Calculations on CH2 adsorbed on Ru(0001) precovered with 1.3 hfac per nm² (1.59 nm² cell, hfac: hexafluoroacetylacetonate) with rev-vdW-DF2 yield a net Bader charge on the adsorbate of -0.43 e, a work function change on adsorption of -0.11 eV and a highest harmonic wavenumber of the adsorbate of 2945 cm-1.

Calculations on orthorhombic HfO2 [Pca21, #29] (polar orthorhombic cell, lattice parameters b < c < a, [100] uniaxial tension, remaining stresses fully relaxed) with DFT-r2SCAN yield a distance between the Hf-O neighbours that the load stretches most (at 0% tensile strain) of 2.235 Å, a distance between the Hf-O neighbours that the load stretches most (at 1% tensile strain) of 2.258 Å, a distance between the Hf-O neighbours that the load stretches most (at 2.5% tensile strain) of 2.301 Å, a distance between the Hf-O neighbours that the load stretches most (at 3.8% tensile strain) of 2.357 Å, a distance between the Hf-O neighbours that the load stretches most (at 4.4% tensile strain) of 2.395 Å and a distance between the Hf-O neighbours that the load stretches most (at 5% tensile strain) of 2.455 Å.

With r2SCAN on HSE06 geometries, we obtain for a pair made of As on a lattice site and Be on a lattice site in cubic diamond (C) (charge 0, spin 1/2, about C3v symmetry, nucleus: C with 3 C at 1.51 to 1.54 Å and 1 Be at 1.62 Å, 2.49 Å from the atom with the most spin, mean of 3 alike) a net spin on the atom (in its Voronoi cell) of 0.104 electrons.

Calculations on the insertion channel of the gas-phase SiHCl + RhCl3 reaction leading to Rh(SiHCl2)Cl2 with r2SCAN-D4//ωB97X-D3(BJ) (remark: the same calculation in ωB97M-V missed its lab check on activation energies; a ground state's spin is unsure) yield a transition-state enthalpy at 298 K (relative to the separated reactants, singlet path, step 2 of 2) of -379.8 kJ/mol.

With r2SCAN+rVV10, we obtain for the reaction O-W(NtBu)2(NMe2)* + OH → O-W(NtBu)2(OH)* + NMe2 (ligand's substitution by a radical; following O-H* + W(NtBu)2(NMe2)2 → O-W(NtBu)2(NMe2)* + HNMe2; the grafted W is bonded to one O of the surface) on α-cristobalite SiO2(101) surface with a single-silanol density of 4.9 nm⁻² (1.63 nm² surface cell) (remark: the surface has already gained unpaired spins) a zero-point correction to the activation barrier (from the adsorbed state) of -0.07 eV and a zero-point correction to the adsorption energy before reaction of 0.13 eV.

With DFT-r2SCAN, we obtain for an H atom (neighbours Zn at 1.66 Å (which has 3 O), Zn at 1.81 Å (3 O); nearest O at 2.27 and 2.46 Å) at an O vacancy with one H 2.5 Å away (charge 0; as H on metal; the missing O was bonded to 2 In and 2 Zn; the metals nearest to the vacant site are In at 2.3 Å, Zn at 2.4 Å, Zn at 2.4 Å, In at 2.8 Å and Zn at 2.9 Å) in non-crystalline InGaZnO4 (remark: not checked against measurements; a learned potential made the glass; it may ionize in a larger cell; this form is never the stable one in HSE06) an isotropic ¹H hyperfine coupling of 22.7 MHz, a principal ¹H hyperfine value (smallest in size) of 22.2 MHz, a principal ¹H hyperfine value (middle in size) of 22.3 MHz and a principal ¹H hyperfine value (largest in size) of 23.6 MHz.

Calculations on an O atom (bonded to 2 In and 1 Zn; 3.72 Å from the defect) at an O vacancy holding one H (charge +1; as H on metal; the missing O was bonded to 4 In; nearest metals In at 2.1 Å, In at 2.3 Å, In at 2.5 Å, In at 2.6 Å and Ga at 3.3 Å) in amorphous 4:1:1 indium-gallium-zinc oxide with HSE06 on r2SCAN geometries (remark: such values missed their lab check; a learned potential made the glass) yield a quadrupole coupling C_Q of ¹⁷O of 3.94 MHz.

Calculations on an O vacancy with added S near the interface of amorphous SiO2 on amorphous InGaZnO4 (0.3 Å into the amorphous SiO2 from interface 1) with TASK (remark: one site in one model; a metastable level in HSE06; includes a wider rearrangement of the stack; its depth differs with its charge; the same calculation in HSE06 missed its lab check) yield a transition level above valence band of amorphous InGaZnO4 (+2/+1) of 1.02 eV.

Calculations on an O atom (bonded to 2 Ga at 1.80 to 1.82 Å) in amorphous Ga-Zn oxide (Ga:Zn = 2:1) (defect-free, quenched sample 8) with r2SCAN with semicore states (remark: such values missed their lab check; a learned potential made the glass) yield a quadrupole coupling C_Q of ¹⁷O of 5.05 MHz.

With G0W0@r2SCAN + r2SCAN+rVV10 relaxation energies, we obtain for a Sr dopant on a Ge site in cristobalite-like GeSe2 [I-42d, #122] (remark: not converged with the cell's size; not checked against measurements) a transition level above valence band (0/-2) of 1.49 eV.

Calculations on a Rh monomer on Pt(100) with DFT-PBEsol (remark: the same calculation in r2SCAN+rVV10 missed its lab check on metal adatoms; functionals disagree on its spin) yield an adsorption energy from the free atom (negative if bound) of -5.826 eV.

Calculations on Hf0.5Zr0.5O2 (polar orthorhombic Pca2₁) doped with Zn on 3.12% of the cation sublattice and charge-balanced by vacancies on 1.56% of O sites (ε = -2% (biaxial), (001) film, Zr16Hf15ZnO63 SQS supercell, uniform P reversal along the tetragonal-mediated path) with r2SCAN+rVV10 (remark: this method missed its lab check; real films switch at far lower fields) yield an intrinsic coercive field from the path's steepest slope (forward) of 12.2 MV/cm and an intrinsic coercive field from the path's steepest slope (backward) of 10.3 MV/cm.

With r2SCAN+rVV10, we obtain for the reaction Al* + 3 F* + TMEDA(g) → Al vacancy + AlF3(TMEDA)(g) (TMEDA = tetramethylethylenediamine) at a top Al atom (originally bonded to 5 F) on AlF3 in the amorphous phase (1.39 nm² surface cell) (remark: not checked against measurements; one site of one small amorphous model) an overall reaction energy per atom removed of 2.08 eV.

Calculations on the reaction Zr(dmae)2* + 2 F* → Zr vacancy + ZrF2(dmae)2(g) (dmae = 2-dimethylaminoethoxide) at a top Zr atom (originally bonded to 6 F; already out on the surface, 6.4 Å from its lattice site) on fluorine-terminated m-ZrO2(-111) with a F surface density of 18.0 nm⁻² (reconstructed surface, 1.33 nm² cell) with ωB97M-V//r2SCAN+rVV10 (remark: not checked against measurements; includes a rearrangement of the surface; the surface has many rebuilt forms, and lower ones may exist; the surface is metastable, as it has a lower form) yield a desorption energy of the etch product of 4.32 eV.

With DFT-r2SCAN, we obtain for K diffusion by exchange with a vacancy in tetragonal IrO2 [P42/mnm, #136] (replacing iridium, with an iridium-site vacancy as its partner) (remark: a structure wasn't relaxed in its final electronic state) a Bader charge of K (at the transition state) of 0.83 e, a magnetic moment of K (at the transition state) of 0.01 μB, a relaxation volume (at the transition state) of 14.1 Å³ and a shortest K-O distance (at the transition state) of 2.25 Å.

With harmonic transition-state theory on optB88-vdW//rev-vdW-DF2, we obtain for the elementary step SiHCl3* → SiCl3* + H* on the Si termination of tetragonal MoSi2(112) at 14.5 nm⁻² F precoverage (surface cell area 1.24 nm²) (remark: the same calculation in rev-vdW-DF2 missed its lab check on clean surfaces' barriers; the layer has a lower arrangement that the search missed; the surface itself rearranges; the layer rearranges into a higher form than its reference, and a lower one may exist; may include a further rebuilding of the surface; may be too fast, as any rise to the separated fragments isn't counted) a log10 of the reaction probability per collision from the gas (300 °C, if the layer doesn't block it) of -13.4.

Calculations on a Nb dopant on a Ga site in β-Ga2O3 (Ga site, CN = 6 (O), d_avg = 2.00 Å, M = 0 μB (q = +2), 1 μB (q = +1)) with DD-r2SCAN (remark: the host also self-traps holes; such barriers missed their lab check, and real ones can be far lower) yield a classical capture barrier from the configuration-coordinate curves (hole capture at charge +1) of 1.64 eV and a Marcus capture barrier (hole capture at charge +1) of 1.33 eV.

With DFT (LDA), we obtain for monoclinic (P21/c) HfO2 with Ba on 6.25% of the cation sites and compensating vacancies on 3.12% of the O sites (clamped to the polar phase's (111) plane at 0% biaxial strain, in its own lowest orientation, one quasi-random Hf30Ba2O62 cell) (remark: not checked against measurements; the monoclinic phase is strongly distorted) a mean static permittivity (at fixed strain) of 35.9, a static permittivity normal to the film (at fixed strain, with its long axis at about 55° to the film's normal, its twofold axis at about 55° to the film's normal and the normal within its acute angle) of 28.1, a mean optical permittivity of 4.93, a lowest principal static permittivity (at fixed strain) of 17.6, a middle principal static permittivity (at fixed strain) of 22.9 and a highest principal static permittivity (at fixed strain) of 67.3.

With RPBE//r2SCAN+rVV10, we obtain for the etch step (*O)(*Si)(*SiCl)SiCl + Cl(g) → (*Si)(*SiCl)SiCl2 + *O• (Cl• breaking the Si-O back bond, from the Si side; O inserted in one of its back bonds) on Si(100)-(2×1), with one Cl on each dimer atom (1.18 nm² cell) (remark: not checked against measurements; other bonds change too; without the halogen atom's spin-orbit coupling) a reaction energy (from the separated reactants to the product) of -0.61 eV.

Calculations on the reaction ZrH2* + F* + SiH4(g) → ZrH3* + SiH3F(g) at a top Zr atom (originally bonded to 6 F) on ZrF4(-111) in the β phase (1.80 nm² surface cell) with rev-vdW-DF2//r2SCAN+rVV10 (remark: not checked against measurements) yield a reaction energy of the ligand's uptake of 0.83 eV.

With collision-limit rate theory on r2SCAN-D4//ωB97X-D3(BJ), we obtain for the gas-phase ligand exchange via proton transfer InF3 + HN(CH3)2 → In(N(CH3)2)F2 + HF (remark: the same calculation in ωB97M-V missed its lab check on rates; no saddle was found, and the real rate may be far lower; the pair may be trapped as a complex) a log10 of an upper bound on the rate constant in cm³ molecule⁻¹ s⁻¹ (100 °C, high-pressure limit) of -14.7, a log10 of an upper bound on the rate constant in cm³ molecule⁻¹ s⁻¹ (200 °C, high-pressure limit) of -13.7, a log10 of an upper bound on the rate constant in cm³ molecule⁻¹ s⁻¹ (300 °C, high-pressure limit) of -13.1 and a log10 of an upper bound on the rate constant in cm³ molecule⁻¹ s⁻¹ (400 °C, high-pressure limit) of -12.6.

Calculations on 3C-SiC (F-43m) with Be on 1.56% of the Si sites (7.6×10²⁰ cm⁻³) (periodic array of neutral dopants, at the undoped r2SCAN lattice, site symmetry 3m, no spin-orbit coupling) with DFT-r2SCAN (remark: not checked against measurements; another form is close in energy, and other methods may prefer it; the mass is rough, as the band is strongly mixed) yield a band velocity relative to the undoped band's (corrected for the array's band folding, at the Fermi surface) of 0.87.

With DFT-HSE06, we obtain for Ga on Mg's site next to Ga on Mg's site in MgO [Fm-3m] (charge -1, spin 1/2, about C2h symmetry, nucleus: O with 5 Mg at 2.01 to 2.11 Å, 2.44 Å from the atom with the most spin, mean of 2 alike) (remark: this charge is never the stable one) a net p spin on the atom (in its PAW sphere) of 0.034 electrons.

With ωB97M-V/SMD//B3LYP-D4, we obtain for SiGe etching by aqueous OH⁻ plus N(CH3)4⁺ (cluster SiH(GeH3)2-GeH3, Si-Ge bond broken) (3 additional explicit water molecules, 1 M preassociated etchant, associative pathway) (remark: this method missed its lab check; ωB97M-V's barriers for Ge and SiGe are far above those from measured etch rates) a gas-phase electronic part of the Gibbs energy barrier at 25 °C of -97.5 kJ/mol, a continuum solvation part of the Gibbs energy barrier at 25 °C of 76.7 kJ/mol, a zero-point part of the Gibbs energy barrier at 25 °C of 8.7 kJ/mol, a thermal enthalpy part of the Gibbs energy barrier at 25 °C of -0.9 kJ/mol and an entropic (-TΔS) part of the Gibbs energy barrier at 25 °C of 60.2 kJ/mol.

Calculations on an O vacancy with added NH near the interface of Al2SiO5 on GaN(0001) (0.8 Å inside the a-Al2SiO5 layer, measured from interface 1 with the Ga-face (0001) of GaN) with HISS (remark: one site in one model; not checked against measurements) yield a binding energy (positive if bound) relative to a free NH radical (charge +1 before and after) of 3.91 eV, a binding energy (positive if bound) relative to a free NH radical (charge 0 before and after) of 6.07 eV and a binding energy (positive if bound) relative to a free NH radical (Fermi level at the CBM of GaN) of 6.07 eV.

Calculations on KNbO3 in its perovskite form ((111) thin film, 0% in-plane biaxial strain, Cm symmetry) with DFT-PBEsol (remark: not checked against measurements; functionals give different space groups) yield a strain energy relative to the stress-free cell of 0.0 meV per formula unit and a mean in-plane stress (positive if tensile) of -0.1 GPa.

With HSE06 (partly with r2SCAN force constants) + T-matrix and Boltzmann transport, we obtain for a Cr dopant on an Al site in AlN (neutral defect with 3 unpaired electrons, concentration 1 × 10²⁰ cm⁻³) (remark: the same calculation in r2SCAN missed its lab check; leaves out scattering by the defect's spin or reorientation; from a small supercell, whose images affect the defect strongly; the force constants are rough) a lattice thermal conductivity at 300 K (perpendicular to c) of 137 W/(m K) and a lattice thermal conductivity at 300 K (along c) of 147 W/(m K).

Calculations on an O atom (bonded to 3 In and 1 Zn; 3.95 Å from the defect) at interstitial H (charge +1; as a hydroxyl; nearest metals Zn at 2.4 Å, Zn at 2.5 Å, Zn at 2.7 Å, Zn at 2.8 Å and Ga at 3.1 Å) in amorphous In-Ga-Zn oxide (In:Ga:Zn = 3:1:2) with DFT-r2SCAN (remark: not checked against measurements; a learned potential made the glass; without the cell's charged background, about 0.2 eV higher per unit of positive charge; with the core hole its sign may differ) yield an initial-state O 1s binding-energy shift (relative to its element's mean in the defect-free film) of -0.18 eV and an initial-state O 1s binding-energy shift (relative to the same atom without the defect) of 0.03 eV.

With ωB97M-V/SMD//B3LYP-D4, we obtain for the aqueous cleavage of the Si-N bond of Si(NH2)2(OH)-NH2 (a cluster model of silicon nitride) by F⁻ with NH4⁺ (3 further explicit waters, etchant at 1 mol/L, its parts already together, associative path) (remark: this method missed its lab check; ωB97M-V's Si-N barriers are far below those from measured etch rates) a gas-phase electronic part of the Gibbs energy barrier at 25 °C of -40.1 kJ/mol, a continuum solvation part of the Gibbs energy barrier at 25 °C of 21.3 kJ/mol, a zero-point part of the Gibbs energy barrier at 25 °C of 5.6 kJ/mol, a thermal enthalpy part of the Gibbs energy barrier at 25 °C of 4.5 kJ/mol and an entropic (-TΔS) part of the Gibbs energy barrier at 25 °C of 38.8 kJ/mol.

With PBE0-D3(BJ) on r2SCAN+rVV10 geometries, we obtain for the reaction S-S + HBr → S-Br + H-S of one molecule with one S-S bond in amorphous GeS2 (at one 2.05 Å bond picked for a low transition state, with the attacked S bonded to 1 S and 1 Ge, and the leaving S to 1 S and 1 Ge at an angle of 101° to the bond) (remark: not checked against measurements; a learned potential made the glass) an energy of the molecule beside the bond before it reacts (relative to the free gas and the empty glass) of -0.51 eV.

With harmonic transition-state theory on optB88-vdW//rev-vdW-DF2, we obtain for the reaction RuCl2* → RuCl* + Cl* on Ru/Si-terminated CsCl-type RuSi(110) precovered with 14.4 Si per nm² (0.97 nm² cell) (remark: the same calculation in rev-vdW-DF2 missed its lab check on clean surfaces' barriers; the surface itself rearranges; an adsorbed state may be short-lived; the saddle has no imaginary mode on a rigid slab; a lower path, on which other bonds change too, may exist) a log10 of the forward rate constant in s⁻¹ (200 °C) of 7.7, a log10 of the forward rate constant in s⁻¹ (300 °C) of 8.6 and a log10 of the forward rate constant in s⁻¹ (400 °C) of 9.2.

Calculations on a pair made of a B dopant on a C site and a B dopant on a C site in zinc-blende SiC (3C polytype, charge +1, spin 1/2, about Cs symmetry, nucleus: Si with 3 C at 1.88 to 1.89 Å and 1 B at 1.94 Å, 1.94 Å from the atom with the most spin, mean of 2 alike) with PBEsol on HSE06 geometries (remark: probably depends on the cell's size) yield a net spin on the atom (in its Voronoi cell) of 0.003 electrons.